{"compound": "monoclinic Ti3Co2NiSi3", "space_group": "Cm", "method": "PBEsol", "average DOS within approximately ±0.2 eV of the Fermi level [states/eV per atom]": 0.582}